DFT results

Q: What does MEAM (force field) give for Pt2Al3 in P-3m1, trigonal (biaxial ε∥ = -1.6%, (0001) plane) (remark: without LO-TO splitting)?
A: The highest zone-center phonon is 440 cm-1.